DFT results

one CO molecule on free-standing nanoporous graphene (a C10 unit of two fused rings removed, 8 edge atoms each passivated by one H), at the saddle point for passage through the sheet
functional: r2SCAN+rVV10
O-C bond length in the molecule: 1.138 Å
in-plane dilation Δr of the opening, as the mean displacement of the closest atoms away from the guest: 0.09 Å
maximum atomic displacement in the sheet: 1.03 Å
sheet deformation energy: 0.15 eV
net spin moment: 0.00 μB

one CO molecule on free-standing monolayer h-BN with a ten-atom hole (two fused rings) whose 8 rim atoms each carry one H, penetration transition state, optimized defect has two distinct faces, one denoted upper
functional: r2SCAN+rVV10
O-C bond length in the molecule: 1.136 Å
in-plane dilation Δr of the opening, as the mean displacement of the closest atoms away from the guest: 0.07 Å
maximum atomic displacement in the sheet: 1.14 Å
sheet deformation energy: 0.14 eV
net spin moment: 0.00 μB